Simulation summary

a-In–Ga–Zn–O with cation ratio In:Ga:Zn = 2:2:1, O atom (neighbours Ga at 1.83 Å (which has 4 O), Zn at 1.99 Å (4 O), In at 2.18 Å (6 O)), quenched sample no. 8, free of defects, convolved with a 1 eV broadening function, energies calibrated on the observed peak of ZnO; LAK with a full core hole on r²SCAN geometries (remark: not checked against measurements; a learned potential made the glass); O K-edge XANES peak height (absolute cross section, peak 1 of 2) 0.93 Mb; absolute height of the 2nd of 2 peaks in the oxygen K-edge absorption spectrum 0.77 Mb
TS2 for cleavage of the Al–O bond of the Al2O3 model cluster Al(OH)F(H2O)-OAl(OH)2(H2O) by H3PO4 in water, 3 further explicit waters, etchant at 1 mol/L, a path on which the metal first binds the new group; at this point: Al-O breaks; B3LYP-D4/C-PCM; Al(central)–O(leaving) bond length 3.005 Å; absolute value of the imaginary frequency 48 1/cm
am-Al2O3 with a surface F concentration of 7.2 at./nm², surface Al atom (bonded to F and 3 O; 1.6 Å below the adsorbate-free surface's top heavy atom) beside intact adsorbed H2O2, adsorption density 0.90 nm⁻²; r²SCAN+rVV10 (remark: one small patch, and a learned potential made the glass; the surface is metastable, as it has a lower form; a bond of the surface opens); Al-F bond distance 1.65 Å; minimum bond distance r_min(Al–O) 1.76 Å; d_max(Al–O) 1.86 Å
amorphous gallium zinc oxide with an atomic Ga:Zn ratio of 5:1, O atom (bonded to 4 Ga; to 3 Ga without the defect; 2.90 Å from the defect) at an O vacancy with one H 2.9 Å away (charge -1; as H on metal; the missing O was bonded to 3 Ga; the metals nearest to the vacant site are Ga at 1.6 Å, Ga at 1.6 Å, Ga at 2.1 Å, Ga at 3.4 Å and Ga at 3.4 Å); r2SCAN meta-GGA (remark: not checked against measurements; a learned potential made the glass; metals trap two of the electrons; without the cell's charged background, about 0.2 eV higher per unit of positive charge; with the core hole its sign may differ); initial-state ΔBE(O 1s) vs. the O mean in the defect-free film 0.24 eV; change in the atom's initial-state O 1s binding energy on introducing the defect -0.01 eV
gas-phase dissociative electron attachment e⁻ + W(C2Me2)(CO)5 → W(CO)5⁻ + MeC≡CMe, C2Me2: 2-butyne; r²SCAN-D4//ωB97X-D3(BJ) (remark: not checked against measurements); 0 K thermochemical limit for the reaction -1.03 eV
beta-Si3N4, Ti(Si)-C(Si) pair, charge -3, spin 1/2, about C1 symmetry, nucleus: Si with 4 N at 1.67 to 1.76 Å, 3.03 Å from the atom with the most spin; HSE06 hybrid DFT (remark: the isotropic part lacks core polarization); ²⁹Si isotropic hyperfine coupling constant -24.9 MHz; axial component b of the ²⁹Si hyperfine tensor (A∥ = a + 2b) -0.79 MHz
bare Ru(0001), ordered monolayer of the phosphonic acid C12H11O3P (R-PO(OH)2 → RPO3H* + ½ H2, R = biphenyl-4-yl), 3.97 molecules per nm², 2 per cell; BEEF-vdW on rev-vdW-DF2 geometries (remark: this kind of calculation missed its lab check; such changes were mostly too negative); change in work function after coating (Δφ) -2.24 eV
Y2O3 with an amorphous structure, one triplet O2 molecule, at the limiting aperture of a single model cell, centered 1.6 Å from the closest atom of the undeformed glass, with a nearest contact of 2.18 Å from diffusant O to network O; rev-vdW-DF2 on r²SCAN+rVV10 geometries (remark: not checked against measurements; a learned potential made the glass; bonds of the glass change; the search can miss sites where the gas takes an electron or reacts; for the intact gas, which may also react with the glass; the gas reacts beyond the saddle; counted from a lower form of the glass; the gas is partly an ion, which semilocal DFT favours; some of the gas's spin passes to the glass; one of the path's saddles is unconfirmed, so the barrier may be too low; a lower path may be missing); percolation barrier for permeation through the glass, measured from the free gas 2.38 eV; diffusion barrier (highest point on the lowest-barrier path through the glass, relative to the lowest-energy site) 1.99 eV
solid Ga2(tBu)4(CH5N2)2 (CH5N2 has SMILES C[N-]N), molecular crystal, space group P21/c, 2 formula units per primitive cell, hypothetical packing copied from the Al analogue, an ordered model of a disordered crystal; r²SCAN+rVV10//rev-vdW-DF2 (remark: the same calculation in rev-vdW-DF2 missed its lab check on differences between like compounds; melting and decomposition are ignored); common logarithm of the equilibrium vapor pressure in Pa at 25 °C -6.2; common logarithm of the equilibrium vapor pressure in Pa at 125 °C -0.4; common logarithm of the equilibrium vapor pressure in Pa at 175 °C 1.6; common logarithm of the equilibrium vapor pressure in Pa at 225 °C 3.1; T_sub(P_vap = 1 Torr) 465 K
Si(111), with one Cl on each top Si atom, surface Si atom (bonded to Cl and 2 Si, and to O of the adsorbate; 1.8 Å below the adsorbate-free surface's top heavy atom) beside reacted H2O2 (split into H2O (with no bond to the surface) and O (on Si)), coverage 0.87 per nm²; PBEsol ΔSCF on r²SCAN+rVV10 geometries (remark: other products may be lower); Si 2p3/2 binding energy (referenced to the vacuum level of the adsorbate-free surface, calibrated to one measured line) 106.37 eV; Si 2p3/2 binding energy shift relative to the substrate peak 1.24 eV
single Ti-for-Ni substitution 1.4 Å under the terminating Al plane of NiAl(100); RPBE on rescaled rev-vdW-DF2 geometries (remark: the same calculation in rev-vdW-DF2 missed its lab check on pure metals; metastable, as a structure with a displaced host atom lies lower); E_segr from a like site at 4.3 Å depth to this site (negative if exothermic) -0.65 eV
reaction WOF4(g) + 3 H2(g) → W(s) + H2O(g) + 4 HF(g); r²SCAN+rVV10//rev-vdW-DF2 (remark: this method missed its lab check, putting depositions too far uphill); electronic energy change of the reaction, ΔE 2.08 eV; free energy of reaction, ΔG_r, at 200 °C and a partial pressure of 1 bar for each gas 1.66 eV; free energy of reaction, ΔG_r, at 300 °C and a partial pressure of 1 bar for each gas 1.49 eV; free energy of reaction, ΔG_r, at 400 °C and a partial pressure of 1 bar for each gas 1.32 eV
bare GaN(10-10), surface N atom (bonded to 3 Ga, and to O of the adsorbate; 0.1 Å below the adsorbate-free surface's top heavy atom) beside intact adsorbed O2, coverage 1.01 per nm²; r²SCAN on r²SCAN+rVV10 geometries; ground-state Bader charge of N -0.94 e; net Bader charge of the core-ionized nitrogen atom, core-hole charge included -0.83 e
2H-AlN, Ta(Al) defect, charge 0, spin 1, about C3v symmetry, nucleus: Al with 4 N at 1.87 to 1.91 Å, 3.31 Å from the atom with the most spin, mean of 3 alike; r²SCAN on HSE06 geometries (remark: the isotropic part lacks core polarization); ²⁷Al Fermi contact coupling A_iso 8.00 MHz; ²⁷Al anisotropic hyperfine constant b (A∥ = a + 2b) 0.58 MHz
TiN(100) with 3 F substituted for each N at 8.4 per nm², from the bare surface, recoil ejection of F from the surface, outermost F atom with 1 F-Ti bond to the surface, recoil along the outward surface normal, 0.71 nm² cell, 0 K; r²SCAN molecular dynamics (remark: not checked against measurements); outward kinetic energy of escaped fluorine (estimated, 9.341 eV recoil) 2.31 eV
a Ge dangling bond (backed by two Si and one Ge) with added OH near the interface of SiO2 on relaxed Si0.25Ge0.75(001), 0.9 Å into the Si0.25Ge0.75 from interface 1; HSE06 hybrid DFT (remark: one site in one model; the passivant also bonds to other atoms; its rebonding leaves an atom further out short of a bond; this method missed its lab check); one third of the trace of the 73Ge hyperfine tensor A, atom with the most spin, charge state +1 -94.7 MHz
HCl* → Cl* + H* bond scission on Al-terminated Al3Ta (110) pre-covered with 8.6 Cl nm⁻², A = 1.4 nm²; harmonic transition-state theory on RPBE//rev-vdW-DF2 (remark: the layer has a lower arrangement that the search missed; the surface itself rearranges; may include a further rebuilding of the surface); log10(reaction probability per collision from the gas) at 300 °C, site blocking by the layer ignored -12.8
polar o-Hf0.5Zr0.5O2 with 12.5% of the cations replaced by Ga and 3.12% of the O sites left vacant as compensation, in-plane lattice fixed to the polar phase's (001) plane at 0% biaxial strain, most stable orientation of this phase, one Hf14Zr14Ga4O62 special quasirandom structure; HSE06 on r²SCAN+rVV10 geometries (remark: not checked against measurements); theoretical band gap (counting any defect levels) 5.44 eV
reaction CH3OH* → CH3* + OH* on Rh(111) precovered with 1.9 (MeCp) per nm², A = 1.57 nm²; optB88-vdW//rev-vdW-DF2 (remark: the same calculation in rev-vdW-DF2 missed its lab check on clean surfaces' barriers; it binds differently on the clean surface; the clean surface's cell may differ in width); change in transition-state energy from the clean surface, with both energies relative to the gas 0.24 eV
free-standing (111) slab of nonpolar orthorhombic (Pbcn) HfO2 with 5 cation layers, indices for (a, b, c) = (4.9, 5.7, 5.2) Å, 2 H2O(ads) per 48 Å² on each side; r²SCAN+rVV10 (remark: not checked against measurements; it may have no barrier to the lower form; only metastable); relative energy ΔE taking the bulk m-phase (P21/c) and isolated H2O at 0 K as zero 230.2 meV per cation; energy relative to the most stable structure found for this film 52 meV per cation
Mo (Im-3m), periodically ordered alloy containing 1 Be_Mo per 16 Mo lattice sites, charge-neutral Mo15Be cell with Pm-3m symmetry, uniaxial tensile loading along [100], all other stress components relaxed to zero; r2SCAN meta-GGA; lateral strain in the [010] direction at 1% elongation -0.3 %; lateral strain in the [010] direction at 2.5% elongation -0.7 %; lateral strain in the [010] direction at 5% elongation -1.3 %; lateral strain in the [010] direction at 7.5% elongation -2.0 %; lateral strain in the [010] direction at 10% elongation -2.7 %; lateral strain in the [010] direction at 12.5% elongation -3.5 %
reaction Ru(EtCp)2* → Ru(EtCp)* + (EtCp)* on Al/Ru-terminated RuAl(110); harmonic transition-state theory on optB88-vdW//rev-vdW-DF2 (remark: the same calculation in rev-vdW-DF2 missed its lab check on barriers; the saddle is mainly another motion than the bond's breaking); log10 k_fwd (s⁻¹) at 200 °C -6.4; log10 k_fwd (s⁻¹) at 300 °C -3.0; log10 k_fwd (s⁻¹) at 400 °C -0.5; lg(k_rev/s⁻¹) at 300 °C, site-normalised, unit coverages -17.9; log10 of the reactive sticking coefficient at 300 °C -9.0
Mn_Al substitutional defect at the coincidence-site interface of Al3Sc(111) and TiN(111), the latter Ti-terminated, one solute per 0.87 nm² of interface, lattice-matched at 1:4 surface cells with a 0° twist, mismatch strain of -3.4% and -3.4% taken up by TiN; DFT (PBEsol) (remark: the same calculation in r2SCAN missed its lab check; an idealized interface, with no sites tried inside the TiN; the conductor would break within itself first); effect of solute on work of separation, per solute atom, Rice-Wang (positive = cohesion-enhancing, negative = embrittling), Al3Sc-side fracture surface carrying the solute 0.12 eV
low-density amorphous structure of InGaZnO4 at 5.24 grams per cubic centimetre, O atom (neighbours Ga at 1.84 Å (which has 4 O), Zn at 1.85 Å (3 O), Zn at 1.90 Å (3 O); 2.82 Å from the defect) at an O vacancy (charge 0; the missing O was bonded to 1 In and 3 Zn; nearest metals Zn at 1.8 Å, In at 1.9 Å, Zn at 2.3 Å and Zn at 2.7 Å); r²SCAN with a full core hole (remark: such values missed their lab check; a learned potential made the glass); O K-edge absorption onset shift relative to the same atom without the defect 0.19 eV; shift in the center of gravity of the O K-edge absorption relative to the same atom without the defect 0.05 eV
the reactant complex of the gas-phase protolysis MoI4 + N2H4 → Mo(NH2NH)I3 + HI, triplet; PBE0-D3(BJ)//ωB97X-D3(BJ) (remark: not checked against measurements); enthalpy change from the free reactants at 298 K -105.7 kJ mol⁻¹
clean (111) surface of iridium, band of the bend of CH bonded to two C, Ir and Ru (the 2nd highest in wavenumber of 3 such; one mode per cell) at the reacting site after the step Ru(EtCp)2 → C14H17Ru* + H* (Ru(EtCp)2 dissociates at a C-H bond of an ethyl's CH3), simulation cell of 1.0 nm²; rev-vdW-DF2 (remark: such values missed their lab check in r2SCAN+rVV10; the product may have lower forms); band position (harmonic approximation) 943 1/cm
Bi on W's site in amorphous Ni55W45, mean over sites; r2SCAN meta-GGA (remark: a learned potential made the glass); Bader partial charge of bismuth -0.01 e; atoms-in-molecules (AIM) volume of Bi 19.4 Å3; magnetic moment on Bi 0 Bohr magnetons; nearest-neighbour distance from Bi 2.57 Å
zinc-blende SiC, N(C)-C(Si) pair, 3C structure, 0 charge state, C3v site symmetry; r2SCAN meta-GGA; average C–C bond length over 3 bonds to the defect C 1.575 Å; mean separation of the defect's nitrogen atom from 3 neighbouring silicon atoms 1.775 Å; total magnetic moment (spin contribution) 1 Bohr magnetons
O out-diffusion at Si-terminated NbSi2(10-12), O coverage 4.9 atoms/nm² (5 per cell), most weakly bound atom moving from its most stable subsurface site (depth ≤ 2.15 Å) to its most stable surface site, the rest staying adsorbed; rev-vdW-DF2 (remark: not checked against measurements; a lower route may have been missed; the saddle leads to a state with another adatom moved; not the effective barrier, as the route passes a lower minimum that would trap the atom); saddle-point energy relative to the initial site, ZPE not included 0.34 eV
amorphous In-Ga oxide (In:Ga = 1:5), O atom (bonded to 1 In and 2 Ga; 3.46 Å from the defect) at an O vacancy (charge 0; the missing O was bonded to 3 Ga; nearest metals Ga at 1.4 Å, Ga at 1.7 Å, Ga at 2.1 Å, Ga at 3.1 Å and Ga at 3.6 Å); r2SCAN meta-GGA (remark: such values missed their lab check; a learned potential made the glass); nuclear quadrupole coupling constant C_Q of ¹⁷O 5.11 MHz; EFG asymmetry parameter η 0.41
homogeneous gas-phase protolytic reaction between GeCl4 and (CH3)3CNH2 producing GeCl3NHC(CH3)3 and HCl; ωB97X-D3(BJ); reaction entropy ΔS_r (298 K, 1 bar) -13.7 J/(mol K); zero-point energy difference (products minus reactants) -11.4 kJ mol⁻¹
GaP:Te (F-43m, N_Te = 7.7×10²⁰ cm⁻³, 3.12% of P sites), neutral dopants in a periodic supercell, undoped r2SCAN lattice parameters, without SOC; TASK on r²SCAN geometries (remark: the same calculation in HSE06 missed its lab check; the sampled k-points may miss some valleys); optical effective mass of the undoped host with the same number of electrons added in a jellium background 0.402 m0; unscreened plasma energy ħω_p of the undoped host at the same electron density in jellium 1.63 eV